First-principles data

When HfNV2 (P4/nmm) is calculated with DFT (PBEsol), the minimum optical phonon frequency ω_min at the Γ point (imaginary modes negative) is 90.25 1/cm. We ran HSE12 on CoNbRu (P6_3/mmc) and found that its minimum optical phonon frequency ω_min at the Γ point (imaginary modes negative) is 123.1 1/cm. We ran SevenNet-0 (machine-learned potential) on Fe3Pd3Co2 (Pmmm) (remark: doubtful: it relaxed to a cell whose proportions differ from the given one's by over 8%) and found that its minimum optical phonon frequency ω_min at the Γ point (imaginary modes negative) is 47.66 1/cm. We ran DFT (PBEsol) on CCrGaMo (P-3m1) and found that its minimum optical phonon frequency ω_min at the Γ point (imaginary modes negative) is 87.55 1/cm.